crystal & symmetry & case & theory & remark & result \\
\hline
Ir(EtCp)(cod) adsorbed on Ir(111) precovered with 0.6 (EtCp) per nm² & - & 1.61 nm² cell, cod: 1,5-cyclooctadiene & optB88-vdW//rev-vdW-DF2 & the same calculation in rev-vdW-DF2 missed its lab check on clean surfaces; it binds differently on the clean surface & change in adsorption energy relative to the clean surface (positive = weaker binding) -0.03 eV \\
Ti2Pd3 & Cmcm & r2SCAN structure, axes c < b < a & r2SCAN + Boltzmann transport with a constant relaxation time & this method missed its lab check on Hall coefficients for a constant mean free path; the mean Hall coefficient's sign depends on the scattering that is assumed & ordinary low-field Hall coefficient R$_{H}$ for B ∥ a at 295 K (negative for electrons) 1.63 ×10⁻¹⁰ m³/C; weak-field ordinary Hall coefficient at 295 K with the magnetic field along the b axis -2.00 ×10⁻¹⁰ m³/C; initial slope dρ_H/dB of the ordinary Hall resistivity at 295 K for B ∥ c (negative if electron-like) -5.65 ×10⁻¹⁰ m³/C; ordinary Hall coefficient R$_{0}$ in the weak-field limit at 295 K, averaged over directions (negative for electron-like carriers) -2.01 ×10⁻¹⁰ m³/C \\
monolayer MoSe2 on a polar monolayer of α-In2Se3-type Ga2Se3 & - & 2×2 on √3×√3 cells, rotated by 30°, the polar layer strained to fit, as the polar layer's dipole switches from away from MoSe2 to toward it & optB86b-vdW & not checked against measurements & energy difference per unit area (final minus initial) 1.07 meV/Å²; change in the electric potential rise from the lower to the upper vacuum region 2.097 V; valence-band offset shift Δ[E$_{v}$(MoSe$_{2}$) − E$_{v}$(polar layer)] -1.006 eV; change in the average electrostatic potential at the MoSe$_{2}$ atoms relative to that at the polar-layer atoms 0.992 V \\
orthorhombic LaZn$_{2}$ & Imma & r2SCAN structure, axes a < c < b & r2SCAN + spin-orbit coupling & - & resistivity–mean free path product for transport along a, constant-λ approximation 14.2 ×10⁻¹⁶ Ω m²; resistivity–mean free path product for transport along b, constant-λ approximation 13.6 ×10⁻¹⁶ Ω m²; ρ₀λ product along c (constant mean free path approximation) 16.2 ×10⁻¹⁶ Ω m²; ρλ product (constant mean free path, from the direction-averaged conductivity) 14.6 ×10⁻¹⁶ Ω m² \\
Si & - & Cu substitutional (CuSi), charge 0, spin 1/2, about Cs symmetry, nucleus: Si with 4 Si at 2.36 to 2.37 Å, 3.87 Å from the atom with the most spin, mean of 2 alike & PBEsol on HSE06 geometries & not the lowest state that a search found; not HSE06's ground state; a mean over unlike nuclei or directions; may be spin-contaminated; sensitive to the k-mesh; the isotropic part lacks core polarization & ²⁹Si isotropic hyperfine coupling constant -7.27 MHz; anisotropic ²⁹Si hyperfine constant b (A∥ = a + 2b) -2.27 MHz \\
Ni(111) with adsorbed CH$_{3}$CH(C)NCHC & - & - & RPBE//rev-vdW-DF2 & the same calculation in rev-vdW-DF2 missed its lab check & reaction energy to form it from the gases CH$_{4}$, NH$_{3}$ and H$_{2}$ 7.64 eV \\
O vacancy complexed with added fluorine near the interface of a HfO$_{2}$ film with its Si(001) substrate & - & 0.3 Å into the amorphous HfO2 from interface 1, the upper (001) face of Si against HfO2 & HSE06 & one site in one model; one charge is only metastable; this method missed its lab check & Fermi energy relative to the Si VBM at which charge states +1 and 0 are equally stable 1.62 eV; Fermi energy relative to the Si VBM at which charge states +1 and -1 are equally stable 1.19 eV \\
gas-phase reaction Al(MeCp)(CH3)2 → Al(MeCp)(CH3) + CH3 & - & - & a collision-limit estimate on CCSD(T)//PBE0-D3(BJ) with Lindemann falloff & not checked against measurements & log10 of the upper-bound first-order rate constant (s⁻¹) at 300 °C under 100 Pa of N$_{2}$ -10.5 \\
monoclinic InGaZnO$_{4}$ & P2/m & Re at the Ga position (ReGa), Ga and Zn ordered in rows, charge +3, spin 1/2, about Cs symmetry, nucleus: In with 6 O at 2.11 to 2.36 Å, 3.72 Å from the atom with the most spin, mean of 2 alike & PBEsol on HSE06 geometries & the sign means little, as η is near 1 & quadrupolar coupling constant C$_{Q}$ of ¹¹⁵In 179 MHz \\
hydroxylated monoclinic ZrO2(-111), with 4.5 bridging OH per nm², carrying the product of O-H* + RuO4 → O-RuO3(OH)* & - & reaction RuO3(OH)* + H2 → RuHO3* + H2O, 1.33 nm² cell & r2SCAN+rVV10 & - & transition-state Bader charge of the reacting Zr atom 2.72 e; transition-state Bader charge of the reacting Ru atom 2.38 e; transition-state Bader charge of the reacting O atom -1.20 e \\
reorganized amorphous SiO$_{2}$ surface with OH termination after HCl adsorption to a coverage of 1.4 nm⁻² & - & reaction HCl(g) → HCl(surface, split or whole), 1.45 nm² cell & RPBE//r2SCAN+rVV10 & not checked against measurements; a rebuilt layer, which a real surface needn't reach; one patch of a glass that a learned potential made & cumulative average reaction energy up to this coverage, starting from zero -0.29 eV; mean energy of reaction for raising the coverage from 0.7 per nm² to this value -0.38 eV \\
Al(CH$_{3}$)* + H* → Al* + CH$_{4}$* on the Co(0001) surface & - & - & optB88-vdW//rev-vdW-DF2 & this method puts whole depositions too far uphill & energy change of the surface reaction, each species adsorbed on its own 0.68 eV \\
hydroxylated m-HfO$_{2}$($\bar{1}$11) with 2.3 terminal and 2.3 bridging OH groups per nm² & - & band of the antisymmetric W-F stretch of F bonded to W (one mode per cell) at the reacting site after the step O-H* + WF6 → O-WF5* + HF, 1.3 nm² cell & rev-vdW-DF2 & such values missed their lab check in r2SCAN+rVV10; the product may have lower forms & harmonic vibrational frequency 629 1/cm \\
Si–N bond rupture upon H$_{3}$PO$_{4}$ attack on the silicon nitride model compound Si(NH$_{2}$)$_{2}$F-NHSiH$_{3}$ in aqueous media & - & no further explicit waters, etchant at 1 mol/L, associative path & ωB97M-V/SMD//B3LYP-D4 & this method missed its lab check; probably overstates the barrier, as another protonated group would leave first; ωB97M-V's Si-N barriers are far below those from measured etch rates & ΔG‡ component at 25 °C from the electronic energy in vacuum 16.0 kJ mol⁻¹; contribution of implicit solvation to the free energy of activation at 25 °C 52.5 kJ mol⁻¹; vibrational zero-point term in the activation Gibbs energy at T = 25 °C -14.8 kJ mol⁻¹; thermal enthalpy contribution to ΔG‡ at 25 °C 2.1 kJ mol⁻¹; entropic component of the activation free energy (−TΔS, 25 °C) -3.7 kJ mol⁻¹ \\
reaction HCHO* → CH2* + O* on Si-terminated ZrSi2(021) (axes c < a < b) & - & - & harmonic transition-state theory on r2SCAN+rVV10//rev-vdW-DF2 & the same calculation in rev-vdW-DF2 missed its lab check on barriers & log10 of the forward rate constant in s⁻¹ at 200 °C 5.8; log10 of the forward rate constant in s⁻¹ at 300 °C 7.1; log10 of the forward rate constant in s⁻¹ at 400 °C 8.0; log10(k$_{rev}$/s⁻¹) at 300 °C, per site at unit coverages -6.9; log₁₀ of the surface reaction probability per collision from the gas phase at 300 °C 0.0 \\
amorphous phase of In-Ga-Zn-O with 5:1:6 cation stoichiometry & - & Zn atom (bonded to 5 O; 3.88 Å from the defect) at interstitial H (charge -1; as H on metal; nearest metals Zn at 1.7 Å, Zn at 1.7 Å, Zn at 1.8 Å, In at 2.9 Å and Zn at 3.3 Å) & r2SCAN & not checked against measurements; a learned potential made the glass; usually not the lowest form at this charge; includes a lasting rearrangement of the glass; without the cell's charged background, about 0.2 eV higher per unit of positive charge; with the core hole its sign may differ & ΔE$_{B}$(Zn 1s, initial state) with respect to the pristine-film Zn average -0.13 eV; Zn 1s binding energy shift in the initial-state approximation, relative to the same atom without the defect -0.17 eV \\
indium interstitial in amorphous Ta$_{50}$Si$_{20}$N$_{30}$ & - & relaxed from the largest voids, mean over sites & r2SCAN & a learned potential made the glass & In Bader charge at the local minimum -0.16 e; atomic volume of In at its relaxed site from Bader analysis 19.3 Å3; local moment on the In atom at its resting site 0.0 μB; nearest-neighbor distance of In in the relaxed structure 2.52 angstrom \\
CH$_{3}$CNCH$_{2}$(a) → CH$_{2}$CNCH$_{2}$(a) + H(a) on the Al-terminated (001) face of θ-CuAl$_{2}$ & - & - & RPBE//rev-vdW-DF2 & - & activation energy from the adsorbed reactant 1.32 eV \\
gas-phase dissociative electron attachment e⁻ + EtCpH → EtCp + H⁻ & - & parent molecule: 1-ethylcyclopentadiene & CCSD(T)//ωB97X-D3(BJ) & not checked against measurements & thermochemical reaction threshold ΔE(0 K) 2.74 eV \\
gas-phase reaction InH3(C2H4) → InH3 + C2H4 & - & - & a collision-limit estimate on PBE0-D3(BJ) & not checked against measurements & maximum possible log10 k∞ at 200 °C, k∞ in s⁻¹ 11.9; maximum possible log10 k∞ at 300 °C, k∞ in s⁻¹ 12.5; maximum possible log10 k∞ at 400 °C, k∞ in s⁻¹ 12.9 \\
the aqueous oxidation of the Ge-Ge bond of Ge(SiH3)2(OH)-GeH3 (a cluster model of SiGe) by H2O2 & - & 3 further explicit waters, etchant at 1 mol/L, one-step oxidation & r2SCAN-D4/SMD//B3LYP-D4 & this method missed its lab check; B3LYP-D4 and ωB97M-V disagree, so the saddle may be misplaced; ωB97M-V's barriers for Ge and SiGe are far above those from measured etch rates & Gibbs energy of activation at 25 °C taken as the largest increase from the reactants or any preceding minimum 92.2 kJ mol⁻¹; log10(k$_{Eyring}$/s⁻¹) per bond at 25 °C with 1 mol/L etchant -3.4 \\
Ti2Rh & I4/mmm & r2SCAN structure & r2SCAN + Boltzmann transport with a constant mean free path & this method missed its lab check & apparent Hall density at T = 295 K based on the magnitude of the average R$_{H}$ 8.03 ×10²² cm⁻³; Hall-effect mobility at 295 K per nm of carrier mean free path 0.519 cm² V⁻¹ s⁻¹ \\
bare Ru(0001) & - & tricarbonyl(1,3-cyclohexadiene)ruthenium adsorbed on a full inhibitor layer of bis(dimethylamino)dimethylsilane (bound by SiMe2(NMe2)2 → SiC6H17N2* + ½ H2; 1.9 per nm²), 1.57 nm² cell & transition-state theory on optB88-vdW//r2SCAN+rVV10 & not checked against measurements; it binds more strongly between the inhibitors; with estimated vibrations & log10(k$_{des}$/s⁻¹) for molecular desorption at 150 °C 10.8; log10(k$_{des}$/s⁻¹) for molecular desorption at 250 °C 12.2 \\
hexagonal Al$_{3}$Ir & P6$_{3}$/mmc & interstitial C atom (C$_{\mathrm{i}}$) & r2SCAN & the lattice has imaginary phonons in one or more functionals; may depend on the cell's size & relaxation volume V$_{rel}$ calculated with a supercell of 192 lattice sites 7.0 Å3; shortest defect–Al distance 1.94 angstrom; Bader charge of the C defect atom -3.00 e \\